r²SCAN gives MnPtSb6 in C2/m an elongation of the Wulff shape of 1.01, an equilibrium morphology flatness of 1.011, a Wulff area fraction of the main facet family of 17 %, a Wulff-averaged surface energy of 0.59 J m⁻², a 5 nm particle formation energy of -0.085 eV/atom and a Wulff shape sphericity Ψ of 0.94. r²SCAN+rVV10 gives ScGa in Cmcm an elongation of the Wulff shape of 1.08, an equilibrium morphology flatness of 1.15, a Wulff area fraction of the main facet family of 49 %, a Wulff-averaged surface energy of 1.38 J m⁻², a 5 nm particle formation energy of -0.465 eV/atom and a Wulff shape sphericity Ψ of 0.90.